DFT results

r²SCAN molecular dynamics run on Si(100)-(2×1), with one H on each dimer atom, then modified (H replaced by F: 6.8 per nm²), recoil ejection of F from the surface, kick along the outward normal to the F atom, which has 1 F-Si bond to the surface and is outermost, 1.18 nm² cell at 0 K, one trajectory after a recoil of 6.914 eV finished: strongest attractive force pulling the fluorine atom back towards the surface = 4.15 eV/Å, height gained by the fluorine atom at the force maximum = 0.53 Å, emission angle with respect to the normal at the moment the fluorine escapes the surface = 20 degrees, surface-parallel component of the F kinetic energy at escape = 0.08 eV, kinetic energy Ek of the slab as the fluorine atom comes free of the surface = 0.34 eV, Δr_max of the slab atoms as the ejected F comes clear = 0.46 Å
r²SCAN molecular dynamics run on rearranged form of amorphous SiO2 with F, recoil ejection of F from the surface, kick along the outward normal to the F atom, which has 1 F-Si bond to the surface and is outermost, 1.45 nm² cell at 0 K, one trajectory after a recoil of 8.741 eV (remark: a learned potential made the glass) finished: strongest attractive force pulling the fluorine atom back towards the surface = 4.90 eV/Å, height gained by the fluorine atom at the force maximum = 0.62 Å, emission angle with respect to the normal at the moment the fluorine escapes the surface = 31 degrees, surface-parallel component of the F kinetic energy at escape = 0.28 eV, kinetic energy Ek of the slab as the fluorine atom comes free of the surface = 0.43 eV, Δr_max of the slab atoms as the ejected F comes clear = 0.51 Å